orthorhombic Ge2 Pb1 Sn1 in Pmc2_1, orthorhombic; LDA; density of states within about 0.2 eV of the Fermi energy: 0.084 states/eV per atom
monoclinic Se2 Sn1 Te2 Zr1 in P2/m, monoclinic; LDA; density of states within about 0.2 eV of the Fermi energy: 0.383 states/eV per atom